First-principles data

Formula & Space group & System & Functional & Remark & Result \\
\hline
SiH$_{2}$Br* → SiHBr* + H* on Si-terminated HfSi(210) (b < c < a) & - & - & rev-vdW-DF2 & not checked against measurements & reaction energy E$_{rxn}$, non-interacting separate adsorbates 0.05 eV \\
Ga$_{2}$O$_{3}$ in the amorphous state & - & O atom (bonded to 3 Ga; to 4 Ga without the defect; 3.91 Å from the defect) at an O vacancy with one H 2.4 Å away (charge -1; as H on metal; the missing O was bonded to 4 Ga; the metals nearest to the vacant site are Ga at 1.2 Å, Ga at 1.5 Å, Ga at 3.2 Å, Ga at 3.4 Å and Ga at 3.4 Å) & LAK on r²SCAN geometries & such values missed their lab check; a learned potential made the glass; metals trap two of the electrons & ¹⁷O QCC (C_Q) 4.13 MHz \\
single He atom inserted into amorphous Ta$_{4}$N$_{5}$ & - & ensemble average over cells, no zero-point contribution & PBEsol on rescaled r²SCAN geometries & not checked against measurements; a cell of the glass isn't fully settled; the settled glass's own saddles weren't calculated, which makes the barrier unsure; for H in metallic glasses such barriers are mostly above the measured ones; a learned potential made the glass & activation energy for helium permeation per atom, relative to the gas 3.38 eV; E$_{a}$,diff 2.70 eV \\
amorphous Ta2O5 with 4.7 OH per nm² & - & C atom (in C2H6AlO; bonded to 3 H and C) of the adsorbed product of the step O-AlEt2* + H2O → O-AlEt(OH)* + C2H6 (earlier: AlEt3 monomer binds at O-H and loses Et as C2H6), coverage 0.79 per nm² & r²SCAN on r²SCAN+rVV10 geometries & one small patch, and a learned potential made the glass; the surface is metastable, as it has a lower form; the product may have lower forms & Bader charge on C in the ground state 0.07 e; q$_{Bader}$(C) with the core hole (hole charge included) -1.10 e; number of electrons gained by the adsorbate on core-hole formation from Bader analysis, which overestimates the charge transfer 0.08 \\
Si$_{2}$N$_{2}$O & Cmc2$_{1}$, no. 36 & antisite O on the N sublattice, μ$_{tot}$(q = -1) = 0 μB, μ$_{tot}$(q = -2) = 1 μB, q = -2 in a metastable atomic configuration & DD-r²SCAN & one charge is never the lowest (negative U); such values missed their lab check & lattice relaxation energy in charge state -1, starting from the relaxed structure of charge state -2 1.91 eV; mean number of phonons emitted (Huang–Rhys factor) on relaxing in charge state -1 from the charge -2 geometry 49; energy of the effective phonon mode at charge -1, 1D configuration coordinate for the -1/-2 transition 35 meV; lattice relaxation energy in charge state -2, starting from the relaxed structure of charge state -1 1.25 eV; mean number of phonons emitted (Huang–Rhys factor) on relaxing in charge state -2 from the charge -1 geometry 35; energy of the effective phonon mode at charge -2, 1D configuration coordinate for the -1/-2 transition 31 meV \\
amorphous Ga-Zn oxide (Ga:Zn = 1:5) & - & 12 Ga atoms, defect-free, quenched sample 4 & LAK on r²SCAN geometries & such values missed their lab check; a learned potential made the glass & average magnitude of the ⁷¹Ga quadrupole coupling constant C_Q over all Ga atoms 15.1 MHz \\
Rh-substituted RuAl(100) (Al-terminated, one Al → Rh, site depth 2.8 Å) & - & - & BEEF-vdW on rescaled rev-vdW-DF2 geometries & the same calculation in rev-vdW-DF2 missed its lab check on pure metals & substitution energy E$_{sub}$ (Rh on the Al site, elemental solid reference states) 2.01 eV; energy change on moving the impurity to this site from an equivalent site 5.8 Å below the surface -0.20 eV \\
decomposition of SiH$_{3}$N(CH$_{3}$)$_{2}$* to SiH$_{2}$N(CH$_{3}$)$_{2}$* + H* over silicon-terminated tetragonal WSi$_{2}$(112) with preadsorbed chlorine (8.0 atoms/nm²) & - & 1.24 nm² surface supercell & RPBE//rev-vdW-DF2 & the surface itself rearranges; the layer has a lower arrangement that the search missed; may include a further rebuilding of the surface; the reactant is unbound in this method, so this means little & transition-state energy relative to the adsorbed reactant 2.30 eV \\
TiSi$_{2}$ & Fddd, no. 70 & P on Si's site near Si on Ti's site, a < b < c axis setting & LAK + defect scattering theory & not checked against measurements; another form has nearly the same energy & Δρ$_{0}$,avg/c in the dilute limit 25.0 μΩ cm per at.% \\
Zn$_{4}$SeS$_{3}$ & P$\bar{4}$3m, no. 215 & Co at the Zn position, ordered alloy, elemental reference states for all atomic chemical potentials & r²SCAN with HSE06 band edges & not checked against measurements & formation energy (E$_{F}$ = E$_{g}$/2) 1.04 eV; preferred defect charge q with the electron chemical potential at mid-gap 0.00 e \\
solid BiNi(thd)2(hfac)3 & - & type: molecular crystal, space group: P$\bar{1}$, Z (primitive): 2, model: ordered (actual crystal disordered) & r²SCAN-D4//rev-vdW-DF2 & the same calculation in rev-vdW-DF2 missed its lab check on differences between like compounds & ΔE$_{sub}$ (static, no vibrations) 178.2 kJ mol⁻¹; enthalpy of sublimation at 298 K, estimated as the static sublimation energy minus 2RT 173.2 kJ mol⁻¹; D4 term of the sublimation energy excluding zero-point and thermal effects 121.2 kJ mol⁻¹ \\
amorphous In$_{3}$GaZn$_{2}$O$_{8}$ capped with amorphous HfO$_{2}$ & - & In atom (bonded to 5 O at 2.05 to 2.32 Å; 2.2 Å from the defect's centre; 3.8 Å into the amorphous In3GaZn2O8 from the interface) at an O vacancy with added 2 H (charge +4; 2.1 Å into the amorphous In3GaZn2O8 from the interface) in a stack & HSE06 ΔSCF & atoms' shifts narrowly missed their lab check; one small model of the interface; includes a wider rearrangement of the stack; the passivant doesn't stay bonded at the defect & In 3d core-level shift (CLS) referenced to the same atom in the defect-free cell 1.38 eV \\
Ta2C & P-3m1 & Ti on Ta's site & r2SCAN & not checked against measurements & solution energy of Ti relative to bulk Ti and bulk Ta -0.25 eV \\
atomic H on C$_{6}$H$_{6}$-precovered Mo(321) (1.2 C$_{6}$H$_{6}$/nm²) & - & 1.67 nm² surface supercell & RPBE//rev-vdW-DF2 & the same calculation in rev-vdW-DF2 missed its lab check on clean surfaces & formation energy w.r.t. H$_{2}$ gas -0.70 eV \\
6-layer WS$_{2}$ in AbA BcB CaC BcB CaC AbA stacking & - & site order: bottom to top, uppercase = anion & HSE06-D3(BJ) on r²SCAN+rVV10 geometries & not checked against measurements & dipole potential step (upper vacuum relative to lower vacuum) -145.8 mV; out-of-plane dipole moment per unit area P_2D (positive upward) -1.291 pC/m \\
gas-phase silylation reaction Nb(CH$_{3}$)$_{3}$Cl$_{2}$ + Si$_{2}$H$_{6}$ → Nb(SiH$_{3}$)(CH$_{3}$)$_{2}$Cl$_{2}$ + SiH$_{3}$CH$_{3}$ & - & - & transition-state theory with Eckart tunneling on PW6B95-D3(BJ)//ωB97X-D3(BJ) & not checked against measurements & base-10 logarithm of the limiting high-pressure rate constant k$_{∞}$ in cm³ molecule⁻¹ s⁻¹ at 100 °C -31.4; base-10 logarithm of the limiting high-pressure rate constant k$_{∞}$ in cm³ molecule⁻¹ s⁻¹ at 200 °C -28.2; base-10 logarithm of the limiting high-pressure rate constant k$_{∞}$ in cm³ molecule⁻¹ s⁻¹ at 300 °C -26.1; base-10 logarithm of the limiting high-pressure rate constant k$_{∞}$ in cm³ molecule⁻¹ s⁻¹ at 400 °C -24.6 \\
Al$_{3}$GaP$_{4}$ & P$\bar{4}$3m, no. 215 & Y at the Ga position, ordered alloy & HSE06 & - & only stable charge state 0.00 e \\
reaction Al(CH3)3* → Al(CH3)2* + CH3* on Al-terminated γ-TiAl(110) precovered with 4.4 N(CH3)2 per nm² & - & 1.37 nm² surface supercell & harmonic transition-state theory on r²SCAN+rVV10//rev-vdW-DF2 & the same calculation in rev-vdW-DF2 missed its lab check on clean surfaces' barriers; an adsorbed state may be short-lived; it may split as it lands; the saddle has no imaginary mode on a rigid slab; the layer rearranges into a higher form than its reference, and a lower one may exist; the slab's lower magnetic state isn't used & log10 of the forward rate coefficient in s⁻¹ at 200 °C -4.6; log10 of the forward rate coefficient in s⁻¹ at 300 °C -2.2; log10 of the forward rate coefficient in s⁻¹ at 400 °C -0.5 \\
parallel bilayer of CdI2-type ZnCl2 on GaS sliding from AbbA BcA to AbbA CaB stacking & - & stacking sequence read from the bottom up, capital letters denote anions, lattice-matched by strain & r²SCAN+rVV10 & not checked against measurements; rough, as the fitted sliding curve is poor & ΔE$_{slide}$ from AbbA BcA stacking 11.35 meV per unit cell; sliding barrier per area (out of AbbA BcA stacking) 1.035 meV/Å²; sliding barrier starting from the AbbA CaB stacking configuration 10.56 meV per unit cell \\
transition state for the gas-phase protolysis reaction MoI$_{4}$ + N$_{2}$H$_{4}$ → Mo(NH$_{2}$NH)I$_{3}$ + HI & - & via the spin-triplet route & ωB97X-D3(BJ) & - & magnitude of the imaginary wavenumber 700 cm⁻¹; net Hirshfeld charge on the first reactant moiety -0.25 e; net spin population on the first reactant fragment 1.95 \\
amorphous indium gallium oxide with an atomic In:Ga ratio of 1:5 & - & O atom (neighbours Ga at 1.86 Å (which has 4 O), Ga at 1.93 Å (5 O), In at 2.06 Å (5 O); 3.76 Å from the defect) at an O vacancy (charge 0; the missing O was bonded to 3 Ga; nearest metals Ga at 1.5 Å, Ga at 1.6 Å, Ga at 2.3 Å, In at 3.5 Å and Ga at 3.7 Å), 1 eV smearing, energy calibration from the experimental ZnO peak position & LAK with a full core hole on r²SCAN geometries & not checked against measurements; a learned potential made the glass & O K-edge absorption cross section at the 1st of 2 peaks 1.30 Mb; maximum cross-section σ$_{max}$ of O K-edge absorption peak 2 of 2 0.49 Mb \\
layered hexagonal ZnO doped with 25 cat% Ca, held flat & - & pinned to the wurtzite polymorph's (0001) surface mesh, biaxial in-plane strain of +1%, cation disorder from a single Zn$_{36}$Ca$_{12}$O$_{48}$ SQS & r2SCAN & not checked against measurements & energy above the wurtzite film 129.6 meV per formula unit \\
amorphous indium gallium oxide with an atomic In:Ga ratio of 1:1 & - & O atom (bonded to 1 In and 2 Ga; 2.83 Å from the defect) at an O vacancy (charge +2; the missing O was bonded to 1 In and 2 Ga; nearest metals In at 2.4 Å, Ga at 2.9 Å, In at 3.3 Å, Ga at 3.4 Å and Ga at 3.5 Å) & LAK on r²SCAN geometries & such values missed their lab check; a learned potential made the glass; includes a lasting rearrangement of the glass & ¹⁷O QCC (C_Q) 5.84 MHz \\
AlNi & Pm$\bar{3}$m, no. 221 & Zn randomly substituted for Al, 24% of Al sites, equivalent to 11.8 per 100 total lattice sites & PBEsol & - & density of states at the Fermi level 0.48 states/(eV atom) \\
GaN & P6$_{3}$mc, no. 186 & Li replacing Ga at a screw-type threading dislocation with a c-type Burgers vector, b = [0001], u = [0001], lowest-energy core of those found, linear defect density 1/(10.4 Å) & dielectric-dependent r²SCAN hybrid on r²SCAN geometries & the same calculation in r2SCAN missed its lab check in Si & E$_{b}$ to the dislocation (E$_{b}$ > 0 attractive), E$_{F}$ at midgap, q$_{core}$ = +1, q$_{bulk}$ = -2 3.63 eV \\
amorphous gallium zinc oxide (1:1 Ga:Zn) with one O replaced by F & - & averaged over sites & HISS & a learned potential made the glass; not checked against measurements; some of its traps are shallow in r2SCAN, and may ionise in a larger cell & E$_{CBM}$ - E(-/+) 0.08 eV \\
gaseous TeMe(OSiMe3) & - & name: methyl(trimethylsiloxo)tellurium & binary-encounter-Bethe (BEB) theory on Hartree-Fock orbitals with an ωB97M-V threshold & this method missed its lab check & maximum total electron ionization cross section σ$_{max}$ 20.8 Å² \\
subsurface interstitial F under the Co/Si-terminated CoSi2(110) surface & - & the most weakly bound atom of an adsorbed layer of 4.9 F atoms/nm² (4 per cell), with the others left on the surface, most stable site up to 2.15 Å deep & rev-vdW-DF2 & metastable, as a structure with a displaced host atom lies over 1 eV lower & ν$_{min}$(F) (lowest of 3 modes, fixed host) 177 cm⁻¹; frequency ν of the second stiffest of the three localized F modes with the host held fixed 370 cm⁻¹; frequency ν of the stiffest of the three localized F modes with the host held fixed 487 cm⁻¹ \\
missing oxygen atom near the interface of o-HfO$_{2}$(100) on a-Al$_{2}$O$_{3}$ & - & 0.7 Å into the amorphous Al2O3 from interface 1, total charge +1, reaction: H in the O vacancy → the vacancy + H on a nearby anion & r2SCAN & one path at one site in one model; an end point may not be fully relaxed; the path dips below its end; the products have a lower arrangement; only H's modes are counted, with one too many at the saddle; not checked against measurements & ΔE$_{ZPE}$‡ (forward, H) 0.078 eV; ZPE(TS) − ZPE(initial state), D isotope 0.055 eV; zero-point vibrational energy correction to the reverse activation barrier, ordinary hydrogen (¹H) 0.014 eV; zero-point correction to the reverse barrier with deuterium 0.010 eV; zero-point energy of the products minus that of the reactants, with hydrogen 0.063 eV; difference in zero-point energy between products and reactants, with deuterium 0.045 eV \\
amorphous gallium zinc oxide with an atomic Ga:Zn ratio of 2:1 & - & O atom (bonded to 2 Ga and 2 Zn; 3.57 Å from the defect) at an O vacancy (charge +2; the missing O was bonded to 2 Ga and 2 Zn; nearest metals Ga at 2.1 Å, Ga at 2.3 Å, Zn at 2.4 Å, Zn at 2.7 Å and Ga at 3.6 Å) & LAK on r²SCAN geometries & such values missed their lab check; a learned potential made the glass & ¹⁷O QCC (C_Q) -2.64 MHz \\
OH-terminated amorphous Al$_{2}$O$_{3}$ (7.2 OH nm⁻²) & - & surface Al atom (bonded to 4 O, and to N of the adsorbate; 1.7 Å below the adsorbate-free surface's top heavy atom) beside intact adsorbed ZrCp(NMe2)3, areal coverage of 0.45 per square nanometer & r²SCAN ΔSCF on r²SCAN+rVV10 geometries & its lab check passed, but had no case like this; one small patch, and a learned potential made the glass; the surface is metastable, as it has a lower form; its calibration, in a metal, may not carry over; at best metastable, as a reacted form is lower; a bond of the surface opens & binding energy E$_{b}$ of the aluminum 2p3/2 level with respect to the vacuum level of the surface without adsorbates (calibrated to one measured line) 79.49 eV \\
reaction Ir(MeCp)(chd)* → Ir(cyclo[CH2CHCHCHCHCH])(MeCp)* + H* on Ir(111) precovered with 5.6 CO per nm² & - & 1.61 nm² cell, chd: 1,3-cyclohexadiene & harmonic transition-state theory on r²SCAN+rVV10//rev-vdW-DF2 & the same calculation in rev-vdW-DF2 missed its lab check on clean surfaces' barriers; any barrier to entering the layer is left out; may be too fast, as any rise to the separated fragments isn't counted & log10 of the reactive sticking probability at 300 °C, assuming no blocking by the layer 0.0 \\